a-InGaZnO$_4$ (low density, 4.75 g/cc), O atom (bonded to 2 In and 1 Ga; 2.82 Å from the defect) at an O vacancy holding one H (charge -1; as H on metal; the missing O was bonded to 2 In and 1 Ga; nearest metals Ga at 1.6 Å, In at 2.3 Å, Ga at 3.3 Å, In at 3.6 Å and In at 3.7 Å) by LAK on r2SCAN geometries (remark: such values missed their lab check; a learned potential made the glass; metals trap two of the electrons, and in HSE06 such forms are almost never as stable as charge +1) => ¹⁷O quadrupolar coupling constant C_Q 4.70 MHz
two-atom system of uncharged V and Y in free space, vs. E$_{cm}$, classical scattering on the repulsive part of V(r), lowest state found by scalar-relativistic PBE0 (remark: not checked against measurements) => MTCS at 100 eV 3.87 Å², MTCS at 300 eV 2.43 Å², MTCS at 1000 eV 1.31 Å², MTCS at 3000 eV 0.649 Å²